DFT results

r²SCAN+rVV10 gives K3La2TbSe6 (space group C2/m) (remark: 4f levels left out) an E_above_hull of 5 meV per atom and a density of 4.62 g/cc. r²SCAN gives ZrAg2Zn (space group F-43m) a 450 nm reflectance of 47 %, a 550 nm reflectance of 48 %, a 633 nm reflectance of 45 % and a 650 nm reflectance of 46 %. r²SCAN predicts that BaAsTeO6 (space group P312) has an electronic DOS at the Fermi energy of 0.30 per eV per atom. r²SCAN gives Pd3Au3InAl2 (space group P-62m) an electronic DOS at the Fermi energy of 0.21 per eV per atom. r²SCAN predicts that NbGe (space group P212121) has a 4d orbital population per Nb atom (occupied states) of 4.3, an E_F-referenced center of mass of the occupied Nb 4d partial DOS of -2.26 eV, a 4s orbital population per Ge atom (occupied states) of 1.3, an E_F-referenced center of mass of the occupied Ge 4s partial DOS of -9.07 eV, a 4p orbital population per Ge atom (occupied states) of 2.7 and an E_F-referenced center of mass of the occupied Ge 4p partial DOS of -3.45 eV. r²SCAN predicts that TiRhP (space group Pnma) (remark: metallic, and in good metals electrons carry most of the heat) has a bulk/shear modulus ratio of 2.02, a longitudinal speed of sound of 7.07 km/s, a transverse elastic wave velocity v_t of 3.86 km/s, an average sound speed v_avg of 4.31 km/s, a Debye temperature of 536 K and a minimum lattice thermal conductivity of 1.4 W/mK. r²SCAN+rVV10 gives RbPtUTe3 (space group Cmcm) a partial DOS of Pt 5d states at E_F per eV and Pt atom of 0.42, a partial DOS of U 6d states at E_F per eV and U atom of 0.13, a partial DOS of U 5f states at E_F per eV and U atom of 0.88, a partial DOS of Te 5s states at E_F per eV and Te atom of 0.004 and a partial DOS of Te 5p states at E_F per eV and Te atom of 0.23. r²SCAN gives TiRhIrPt (space group Pmmm) a partial DOS of Ti 3d states at E_F per eV and Ti atom of 0.23, a partial DOS of Rh 4d states at E_F per eV and Rh atom of 0.50, a partial DOS of Ir 5d states at E_F per eV and Ir atom of 0.49 and a partial DOS of Pt 5d states at E_F per eV and Pt atom of 0.27. r²SCAN predicts that ScV3O9 (space group C2/c) has an average electron effective mass of 2.00 m0. r²SCAN+U gives FePdO4 (space group I41md) a V_zz at the Fe nucleus of 2.69 ×10²¹ V/m² and an EFG asymmetry parameter η at the Fe site of 0.67. r²SCAN gives RbPuP2S7 (space group P21/c) a VBM offset between the two spin channels of 1.04 eV and an opposite-spin conduction band edge above the CBM of 1.10 eV. r²SCAN+rVV10 gives RbAgNpBr6 (space group P-31c) a Np spin moment magnitude (with SOC) of 2.83 μB and a net spin moment with SOC of 2.88 μB per formula unit.